Q: What does r2SCAN+rVV10 give for Lu1 O9 Sb3 (Cc)?
A: The volume per atom is 13.2 Å³ per atom.